Computed values

r2SCAN+rVV10 predicts that amorphous Sn71Ga18W11 oxide (remark: a learned potential made the glass) has a mass density of 6.503 g/cc, a modulus of elasticity in tension of 122 GPa, a ⟨CN_cation⟩ of 5.67, a mean bond distance of 2.024 Å and a formation energy of -1.84 eV per atom.
r2SCAN+rVV10 gives a-Al0.52Y0.33Hf0.15O1.575 (remark: a learned potential made the glass) a mass density of 4.835 g/cc, a modulus of elasticity in tension of 122 GPa, a ⟨CN_cation⟩ of 5.34, a mean bond distance of 2.051 Å and a formation energy of -3.52 eV per atom.
r2SCAN+rVV10 gives a-As14Ge25Sb17Se44 (remark: a learned potential made the glass) a mass density of 4.923 g/cc, a modulus of elasticity in tension of 26.1 GPa, a mean number of nearest neighbours of 2.87, a mean bond distance of 2.524 Å and a formation energy of -0.0902 eV per atom.
r2SCAN+rVV10 predicts that a-Hf0.47Zr0.31Y0.22O1.89 (remark: a learned potential made the glass) has a mass density of 7.365 g/cc, a modulus of elasticity in tension of 141 GPa, a ⟨CN_cation⟩ of 6.54, a mean bond distance of 2.164 Å and a formation energy of -3.75 eV per atom.
r2SCAN+rVV10 predicts that ZnO-In2O3-ZrO2 glass (21.2 mol% In2O3 and 13.3 mol% ZrO2, balance ZnO) (remark: a learned potential made the glass) has a mass density of 6.073 g/cc, a modulus of elasticity in tension of 98.3 GPa, a ⟨CN_cation⟩ of 4.89, a mean bond distance of 2.076 Å and a formation energy of -1.91 eV per atom.
r2SCAN predicts that B16Co27Ni57 metallic glass (remark: a learned potential made the glass) has a mass density of 8.525 g/cc, a mean number of nearest neighbours of 12.2, a mean bond distance of 2.404 Å and a formation energy of 0.0166 eV per atom.
r2SCAN+rVV10 predicts that a-Sb54Se46 (remark: a learned potential made the glass) has a mass density of 5.579 g/cc, a modulus of elasticity in tension of 25.1 GPa, a mean number of nearest neighbours of 2.78, a mean bond distance of 2.735 Å and a formation energy of -0.102 eV per atom.
r2SCAN+rVV10 predicts that a-Si0.75Zr0.19P0.06O2.03 (remark: a learned potential made the glass) has a mass density of 2.709 g/cc, a modulus of elasticity in tension of 65.5 GPa, a ⟨CN_cation⟩ of 4.23, a mean bond distance of 1.709 Å and a formation energy of -3.04 eV per atom.
r2SCAN+rVV10 gives a-Si0.58Y0.28B0.14OxNy (N/(N+O) = 0.48) (remark: a learned potential made the glass) a mass density of 3.511 g/cc, a modulus of elasticity in tension of 128 GPa, a ⟨CN_cation⟩ of 4.48, a mean bond distance of 1.938 Å and a formation energy of -2.23 eV per atom.
r2SCAN gives Co84Hf16 metallic glass (remark: a learned potential made the glass) a mass density of 10.43 g/cc, a mean number of nearest neighbours of 12.5, a mean bond distance of 2.608 Å and a formation energy of -0.0411 eV per atom.
r2SCAN+rVV10 gives a-La0.94Zr0.06O1.53 (remark: a learned potential made the glass) a mass density of 6.102 g/cc, a modulus of elasticity in tension of 78.1 GPa, a ⟨CN_cation⟩ of 6.22, a mean bond distance of 2.427 Å and a formation energy of -3.66 eV per atom.
r2SCAN+rVV10 gives a-Sn0.69Mg0.21In0.1O1.74 (remark: a learned potential made the glass) a mass density of 6.111 g/cc, a modulus of elasticity in tension of 130 GPa, a ⟨CN_cation⟩ of 5.71, a mean bond distance of 2.076 Å and a formation energy of -1.94 eV per atom.
a learned potential gives a-As18Ge28Te54 a mass density of 5.211 g/cc, an atom density of 30.55 atoms/nm³ and a mean number of nearest neighbours per atom of 2.821.
r2SCAN+rVV10 gives amorphous Ge32Sb27Te41 (remark: a learned potential made the glass) a mass density of 5.661 g/cc, a modulus of elasticity in tension of 28.4 GPa, a mean number of nearest neighbours of 2.99, a mean bond distance of 2.742 Å and a formation energy of 0.0744 eV per atom.
r2SCAN gives Fe63Ga15P22 metallic glass (remark: a learned potential made the glass) a mass density of 7.089 g/cc, a mean number of nearest neighbours of 11.7, a mean bond distance of 2.571 Å and a formation energy of -0.117 eV per atom.
r2SCAN+rVV10 gives a-S21Sb40Se39 (remark: a learned potential made the glass) a mass density of 4.829 g/cc, a modulus of elasticity in tension of 18.0 GPa, a mean number of nearest neighbours of 2.51, a mean bond distance of 2.593 Å and a formation energy of -0.202 eV per atom.
r2SCAN+rVV10 gives a-La0.29Te0.71O1.855 (remark: a learned potential made the glass) a mass density of 5.630 g/cc, a modulus of elasticity in tension of 44.4 GPa, a ⟨CN_cation⟩ of 4.90, a mean bond distance of 2.200 Å and a formation energy of -1.85 eV per atom.
r2SCAN+rVV10 gives amorphous In63Ga20Zn17 oxide (remark: a learned potential made the glass) a mass density of 6.405 g/cc, a modulus of elasticity in tension of 105 GPa, a ⟨CN_cation⟩ of 5.15, a mean bond distance of 2.087 Å and a formation energy of -1.78 eV per atom.
r2SCAN predicts that B35Co45Fe20 metallic glass (remark: a learned potential made the glass) has a mass density of 7.597 g/cc, a mean number of nearest neighbours of 11.8, a mean bond distance of 2.341 Å and a formation energy of -0.0368 eV per atom.
r2SCAN+rVV10 gives amorphous As33Sb12Te55 (remark: a learned potential made the glass) a mass density of 5.554 g/cc, a modulus of elasticity in tension of 20.7 GPa, a mean number of nearest neighbours of 2.56, a mean bond distance of 2.716 Å and a formation energy of 0.0854 eV per atom.
r2SCAN+rVV10 predicts that a-Ta0.51Zn0.29Nb0.2O2.065 (remark: a learned potential made the glass) has a mass density of 6.371 g/cc, a modulus of elasticity in tension of 79.6 GPa, a ⟨CN_cation⟩ of 5.24, a mean bond distance of 1.964 Å and a formation energy of -2.71 eV per atom.
a learned potential predicts that a-Mg0.5Al0.3Si0.2O1.35 has a mass density of 2.796 g/cc, an atom density of 83.37 atoms/nm³ and a ⟨CN_cation⟩ of 4.485.
r2SCAN+rVV10 predicts that a-Si0.79B0.21OxNy (N/(N+O) = 0.29) (remark: a learned potential made the glass) has a mass density of 2.376 g/cc, a modulus of elasticity in tension of 96.4 GPa, a ⟨CN_cation⟩ of 3.76, a mean bond distance of 1.621 Å and a formation energy of -2.25 eV per atom.
r2SCAN+rVV10 predicts that a-Si0.76Sr0.24OxNy (N/(N+O) = 0.55) (remark: a learned potential made the glass) has a mass density of 3.238 g/cc, a modulus of elasticity in tension of 113 GPa, a ⟨CN_cation⟩ of 4.66, a mean bond distance of 2.055 Å and a formation energy of -2.00 eV per atom.